Calculated properties

NaGeS2 (#166) | r2SCAN+rVV10 | calculated band gap: 0.00 eV
BaB6O10 (#4) | r²SCAN | volume: 8.4 Å³/atom
CsMoF4 (P21/c) | r²SCAN | largest atomic moment: 1.22 μB | magnetisation: 0.00 T | lead of parallel spins over the best other order: -109 meV per magnetic atom
Rb4Pd (#59) | r2SCAN+rVV10 | plasma frequency along b: 3.41 eV | plasma frequency along c: 1.08 eV | highest plasma frequency of any direction: 3.41 eV